Calculated properties

Crystal & Symmetry & Case & Theory & Result \\
\hline
orthorhombic SrNb2O4 & No. 57 & - & DFT (r2SCAN) & formation energy from the elements -2.87 eV/atom \\
monoclinic YSb3Se6 & No. 11 & - & evGW0 & calculated band gap E_g 1.20 eV \\
monoclinic Pb2Te3 & No. 15 & (1 1 2)-oriented surface & r2SCAN+rVV10 & E_surf 0.42 J m-2 \\
Ti6AuZn & Pm-3 & - & DFT (r2SCAN) & largest atomic magnetic moment 0.38 μB; saturation magnetization 0.00 T; absolute value of the spin polarization at E_F 0.00 %; min(E_non-FM) − E_FM -6 meV per magnetic atom \\